Compound & Functional & Remark & Enthalpy change from reactants to products at 298 K [kJ/mol] \\
\hline
the gas-phase ligand exchange SiH(CH3)3 + SiCl(CH3)3 → SiHCl(CH3)2 + Si(CH3)4 & r2SCAN-D4//ωB97X-D3(BJ) & not checked against measurements & 6.4 \\